Computed values

[r²SCAN] Al4 Co2 Ni1 Ru1 (P4/mmm): magnetization M = 0.11 μB/atom
[PBEsol+SOC] Co4 Eu1 P3 (P4/mmm), +2% isotropic strain within the (001) plane: magnetization M = 0.86 μB/atom
[HSE06] As1 Ca1 Co2 P1 (I4mm): magnetization M = 0.35 μB/atom
[r²SCAN] Cr3Fe5 (Cmmm) (remark: doubtful): magnetization M = 0.77 μB/atom